Simulation summary

Al1 Cu2 Se4 Tl1 (space group I-4, tetragonal); PET-OMAD-S (machine-learned potential) (remark: without LO-TO splitting); top optical phonon 329 cm-1
ordered In₀.₅Ga₀.₅N (space group P-4m2, tetragonal); PBEsol; volume 13.3 Å³/atom
ordered CaZn₁.₅Cd₀.₅Se₂Te (space group P1, triclinic); HSE06; theoretical band gap 2.16 eV
ordered RbAl₀.₂₅Ga₀.₇₅Si₀.₅Ge₀.₅ (space group Imm2, orthorhombic); PBEsol; elastic Debye temperature 263.9 K
L21 TiPd₂In; r2SCAN (remark: without LO-TO splitting); top optical phonon 186 cm-1
YAuSO (space group Cm); r2SCAN; mean electronic relative permittivity 5.682; long-wavelength refractive index (mean over directions) 2.384
Na1 O2 Rb1 Zn1 (space group C2/c, monoclinic); r2SCAN; lowest optical phonon at the zone centre (negative if imaginary) 60.39 cm⁻¹
ordered Mg₀.₄Zn₀.₆S₀.₂Se₀.₈ (space group R3m, rhombohedral); r2SCAN+D3(BJ); mean electronic relative permittivity 5.293; long-wavelength refractive index (mean over directions) 2.301; birefringence (extraordinary less ordinary index) -0.043
CdSc2SeTe3 (space group P1); PBEsol; volume 33.4 Å³/atom
Ni5Cu (space group P4/mmm); r2SCAN; lattice constant a 2.471 Å; lattice constant c 10.48 Å; density 9.263 g/cm³; mean distance to the nearest neighbour 2.449 Å
Pt2 Se4 Te2 Ti1 (space group P-3m1, trigonal); HSE06+D3(BJ); energy of formation -0.70 eV/atom
φ-AgIn₂ (space group I4/mcm, tetragonal), -1% biaxial strain in the (001) plane; HSE06 (remark: without LO-TO splitting); top optical phonon 167 cm-1